Calculated properties

* Ca2RuPt3Ge4 [P-4m2, tetragonal]: r2SCAN meta-GGA imaginary dielectric function ε2 (interband only) at 3 eV 8.7, imaginary dielectric function ε2 (interband only) at 5 eV 6.7
* TiVMo4 [P4/mmm, tetragonal]: r2SCAN meta-GGA imaginary dielectric function ε2 (interband only) at 3 eV 21, imaginary dielectric function ε2 (interband only) at 5 eV 17